Computed values

Formula & Symmetry & System & Functional & Remark & Zr 3d binding energy shift relative to defect-free bulk in the initial-state approximation (single atom 3.0 Å from the defect centre) [eV] \\
\hline
ZrSiO4 & I41/amd & La on Zr's site next to a vacancy of O, charge +1 & r2SCAN & such values missed their lab check, which had only other elements & 0.44 \\